[r2SCAN] Ba2Rh3Pt (R-3m): D_calc = 10.52 g/cm3, cohesive energy per atom = 4.69 eV/atom, DOS at the Fermi level = 0.781 per eV per atom
[HSE (33% exact exchange) with PBEsol spin-orbit shift] 350 °C-annealed GaSb with an AlSb content of 40% and germanium doping of 10^19.33 cm⁻³ (growth conditions: 700 °C, anion share 0, 10^−3 bar hydrogen): acceptor level E_A = 0.0193 eV
[drift-diffusion with the PBEsol/HSE06 barrier] TiN/HfO2 (2.1 nm)/SiO2 (0.4 nm) gate stack with 2 Al and 1 Zr in the cap plane, 3 vacancies in the oxygen plane and 4 vacancies in the contact plane: threshold voltage = 1.01 V, channel sheet carrier density = 9.57e-06 10¹²/cm²
[r2SCAN+rVV10] monoclinic Re4Li4O7SF16 (Pm): net spin moment = 0.00 Bohr magnetons per atom
[r2SCAN] Sc2MnRh5B2 (P4/mbm) (remark: the magnetic order is undecided): net spin moment = 0.42 Bohr magnetons per atom
[HSE06] 2H delafossite AlCuO2: calculated E_g = 3.48 eV
[HSE06 with charged-cell correction] WSe2–30% WS2 solid solution with 10^20.68 cm⁻³ Nb doping, grown at 950 °C (anion share 0.7): acceptor level E_A = 0.151 eV
[RPBE] hexagonal Al3Pd2La (P6/mmm), (10-10)-oriented surface: E_ads(dissociated CH4, adjacent fragments, RPBE) = 0.07 eV
[our DFT code (r2SCAN)] silicon grown at 800 °C with boron and tin doping concentrations of 10^18.65 and 10^19.1 cm⁻³ (remark: an upper limit): compensating charge density (log10 of the value in cm⁻³) = 12
[r2SCAN] tetragonal Sn2CuIrTi2 (I-42d), (102)-oriented surface: surface formation energy = 1.86 J m⁻²
[r2SCAN+U] orthorhombic NiGd2BaO5 (Immm): net spin moment = 0.00 Bohr magnetons per atom
[VASP (PBEsol with hybrid band edges)] WS2 grown at 900 °C (anion share 0.6) with P at a doping level of 10^19.7 cm⁻³: base-10 logarithm of the hole concentration per cm³ = 18.01, acceptor level E_A = 0.246 eV, supersaturation (μ − μ_sat) = 0.597 eV